Computed values

Task: estimate the r2SCAN+rVV10 result for a vacuum-separated ZrO2 (110) slab containing 6 cation planes and constructed from the tetragonal structure (space group P42/nmc) (indexed on a 3.6 × 3.6 × 5.2 Å cell, with 1 × (O added as a peroxide) on each face per 26 Å² cell) (remark: not checked against measurements; it may have no barrier to the lower form; only metastable).
Answer: mean bond length in cation plane 1 from each surface, averaged over both sides 2.136 Å, mean bond length in cation plane 2 from each surface, averaged over both sides 2.166 Å and mean bond length in cation plane 3 from each surface, averaged over both sides 2.155 Å

Q: What does r2SCAN+rVV10 give for a free-standing (-111) film of 5 cation layers cut from monoclinic (P21/c) HfO2 (in-plane lattice relaxed, with areas as cut, bare) (remark: not checked against measurements)?
A: The mean bond length in cation plane 1 from each surface, averaged over both sides is 2.100 Å, the mean bond length in cation plane 2 from each surface, averaged over both sides is 2.119 Å and the mean bond length in cation plane 3 from each surface, averaged over both sides is 2.119 Å.

Q: What does r2SCAN+rVV10 give for a vacuum-separated Hf0.5Zr0.5O2 (101) slab containing 5 cation planes and constructed from the tetragonal structure (space group P42/nmc) (indexed on a 3.6 × 3.6 × 5.2 Å cell, Hf and Zr in alternate planes, with 1 × (O added as a peroxide) on each face per 45 Å² cell) (remark: not checked against measurements)?
A: The mean bond length in cation plane 1 from each surface, averaged over both sides is 2.141 Å, the mean bond length in cation plane 2 from each surface, averaged over both sides is 2.158 Å and the mean bond length in cation plane 3 from each surface, averaged over both sides is 2.158 Å.